DFT results

Rb2VBr2I4 (I4/mmm) / DFT-PBEsol (remark: without LO-TO splitting) / highest Γ-point phonon frequency: 286 cm⁻¹
In6WO12 (R-3, No. 148), +2.4% biaxial strain in the (10-10) plane, other dimensions held / DFT-PBEsol / hole effective mass mh* harmonically averaged over directions: 5.888 mₑ / mean biaxial stress (tension positive): 8.071 GPa
CaMg3La2Ni4 (C222) / DFT-PBEsol / volume: 20.0 Å³/atom
C5H3Cl2HgI2N (C2/c, No. 15) / rVV10 / electron band mass: 1.18 mₑ
LaMn2Si2C (P4/mmm, No. 123), spins ferromagnetic / BLYP / formation enthalpy: -0.33 eV per atom
Co2FeAl4 (I4mm, No. 107) / MACE-MPA-0 (machine-learned potential) / volume: 13.1 Å³/atom
SiH3BrClF (Pnma, No. 62) / HSE06+D3(BJ) (remark: doubtful: it includes the strain energy of another functional's geometry) / formation enthalpy: -0.61 eV per atom
AuGaTeSe (P4mm) / PBEsol+D3 / density of states within about 0.2 eV of the Fermi energy: 0.364 states/eV per atom